First-principles data

Calculations on monoclinic GeBPO₅ in C2/c, No. 15 with r²SCAN+rVV10 yield a formation enthalpy of -2.21 eV/atom.

Calculations on tetragonal ScOBr (scandium oxide bromide) in P4/nmm, No. 129 with r²SCAN+D4 yield a formation enthalpy of -3.04 eV/atom.

Calculations on monoclinic chromium zinc phosphide (CrZn₃P₄) in P2₁/c, No. 14 with r²SCAN+rVV10 yield a formation enthalpy of -0.20 eV/atom.

Calculations on monoclinic calcium silver copper chloride (CaAgCuCl₄) in Cm, No. 8 with DFT (r2SCAN) yield a formation enthalpy of -1.45 eV/atom.

Calculations on orthorhombic hafnium niobium silicide (HfNbSi₂) in Pmmn, No. 59 with DFT (r2SCAN) yield a formation enthalpy of -0.71 eV/atom.

Calculations on triclinic bismuth tungsten telluride (Bi₂WTe₅) in P1̄, No. 2 with r²SCAN+rVV10 yield a formation enthalpy of -0.17 eV/atom.

With r²SCAN+U+rVV10, we obtain for orthorhombic titanium tin oxide (Ti₂SnO₄) in Cmmm, No. 65 a formation enthalpy of -2.79 eV/atom.

Calculations on orthorhombic GaCr₆MgLiC₃ in Ama2, No. 40 with DFT (r2SCAN) yield a formation enthalpy of 0.05 eV/atom.

Calculations on Hf2NbO6 in P21/c (no spin) with DFT (r2SCAN) yield a formation enthalpy of -3.42 eV/atom.

With r²SCAN+rVV10, we obtain for cubic In₄NaGeSb₃ in P4̄3m, No. 215 a formation enthalpy of -0.21 eV/atom.

With r²SCAN+U, we obtain for monoclinic yttrium chromium niobium oxide (YCrNbO₆) in Pc, No. 7 a formation enthalpy of -3.02 eV/atom.

Calculations on monoclinic niobium molybdenum oxide (Nb₂Mo₂O₁₁) in Cm, No. 8 with DFT (r2SCAN) yield a formation enthalpy of -2.44 eV/atom.

Calculations on tetragonal mercury cadmium selenide (HgCdSe₂) in I4̄2d, No. 122 with HSE06+D3 yield a formation enthalpy of -0.48 eV/atom.

Calculations on orthorhombic zirconium vanadium telluride (ZrVTe₄) in Pnma, No. 62 with r²SCAN+rVV10 yield a formation enthalpy of -0.69 eV/atom.

With r²SCAN+U, we obtain for orthorhombic lithium nickel cobalt oxide (LiNi₅CoO₈) in Immm, No. 71 a formation enthalpy of -1.28 eV/atom.

Calculations on hexagonal V₃Te₂Se in P6₃/mmc, No. 194 with r²SCAN+rVV10 yield a formation enthalpy of -0.74 eV/atom.

Calculations on tetragonal cobalt hydride (Co₉H₅) in I4/mmm, No. 139 with DFT (r2SCAN) yield a formation enthalpy of 0.10 eV/atom.

With DFT (r2SCAN), we obtain for orthorhombic niobium vanadium silicide (Nb₄V₂Si₅) in Ibam, No. 72 a formation enthalpy of -0.68 eV/atom.

With DFT (r2SCAN), we obtain for GeMoO4 in P21/c a formation enthalpy of -1.91 eV/atom.

Calculations on trigonal intermetallic Hf₄Fe₇Co in P3̄m1, No. 164 with DFT (r2SCAN) yield a formation enthalpy of -0.25 eV/atom.

Calculations on CrAuAl2 in P-3m1 with DFT (r2SCAN) yield a formation enthalpy of -0.36 eV/atom.

Calculations on monoclinic cobalt gallium vanadium telluride (CoGa₂VTe₆) in P2/m, No. 10 with r²SCAN+rVV10 yield a formation enthalpy of -0.31 eV/atom.

Calculations on TaRu3 in Pm-3m with DFT (r2SCAN) yield a formation enthalpy of -0.20 eV/atom.

With DFT (r2SCAN), we obtain for rhombohedral rhodium oxide (Rh₄O₃) in R32, No. 155 a formation enthalpy of -0.57 eV/atom.

With r²SCAN+rVV10, we obtain for trigonal scandium aluminum phosphide (ScAlP) in P3m1, No. 156 a formation enthalpy of -0.70 eV/atom.

With DFT (r2SCAN), we obtain for trigonal nickel silicide (NiSi₃) in P3̄m1, No. 164 a formation enthalpy of -0.26 eV/atom.

With r²SCAN+rVV10, we obtain for AuInMoS4 in P-1 a formation enthalpy of -0.67 eV/atom.

With DFT (r2SCAN), we obtain for orthorhombic TcZrBN in Cmcm, No. 63 a formation enthalpy of -1.16 eV/atom.

With DFT (r2SCAN), we obtain for tetragonal manganese aluminum tin germanide (Mn₄AlSnGe) in P4/nmm, No. 129 a formation enthalpy of -0.12 eV/atom.

Calculations on tetragonal barium aluminum germanide (BaAl₃Ge) in I4mm, No. 107 with DFT (r2SCAN) yield a formation enthalpy of -0.33 eV/atom.

Calculations on rhombohedral manganese iron aluminum oxide (Mn₂FeAlO₆) in R3, No. 146 with r²SCAN+U yield a formation enthalpy of -2.23 eV/atom.

With r²SCAN+rVV10, we obtain for SnIrS4 in P-1 a formation enthalpy of -0.44 eV/atom.